| compound | space group | method | calculated direct band gap [eV] |
|---|---|---|---|
| K2NaCoCl6 | No. 87 | HSE06 hybrid DFT | 3.23 |
| Rb2AlF5 | No. 123 | HSE06 hybrid DFT | 8.49 |
| Sc2ClF5 | No. 65 | HSE06 hybrid DFT | 6.10 |
| Mn2Hf3Ta2O13 | No. 1 | GGA-PBE | 2.01 |
| RbNbCl3 | P-6m2 | HSE06 hybrid DFT | 2.05 |
| Cs2TlYI6 | No. 225 | HSE06 hybrid DFT | 3.88 |
| LaTeI | No. 62 | HSE06 hybrid DFT | 2.22 |
| BaCoF6 | No. 166 | r²SCAN+U | 2.16 |
| MgMn4Te5 | No. 82 | r²SCAN+rVV10 | 2.17 |
| Cs3W2I9 | No. 160 | r²SCAN+rVV10 | 1.66 |
| CoOsTaO6 | P42nm | r2SCAN meta-GGA | 1.20 |
| CsSr2Cl5 | No. 119 | HSE06 hybrid DFT | 5.16 |